Simulation summary

α-AlF3(01-12) at its fivefold site, ligand transfer F* + SiCl(CH3)3 → Cl* + SiF(CH3)3, which hands Cl to a top Al atom (originally bonded to 5 F), 1.92 nm² cell
functional: r2SCAN+rVV10
Cl-Al separation at the saddle point (bond formed in the reaction): 2.27 Å
Si-F separation at the saddle point (bond formed in the reaction): 2.01 Å
interatomic Si-Cl distance in the activated complex (bond cleaved by the reaction): 2.58 Å
lower bound on the imaginary-mode wavenumber of the transition state: 109 cm-1